According to r2SCAN with spin–orbit coupling, MnNiRh₆ (P4/mmm, No. 123) has a μ_orb of Mn (spins ∥ c) of 0.023 Bohr magnetons and a Mn orbital magnetic moment (spin quantization axis along a) of 0.029 Bohr magnetons.

At the r²SCAN level, Ce₂H₄Se (R-3m, No. 166) shows a G-modulus of 48.0 GPa, an E of 118 GPa, a Poisson ratio (ν) of 0.23, a mass per unit volume of 5.87 g/cm^3, a hydrostatic bulk modulus of 71.7 GPa and an A_U of 0.37.

At the HSE06 level, nitrogen replacing antimony (N(Sb)) in TbPtSb (F-43m, No. 216) (remark: further charges may be stable; 4f levels left out) shows a (0/−) thermodynamic transition level above the valence band edge of 0.19 eV and a (0/−) thermodynamic transition level below the conduction band edge of 0.62 eV.

According to r2SCAN+U+rVV10, LiIn2VCl5 (Cmc21) has a T_CW of 4.2 K.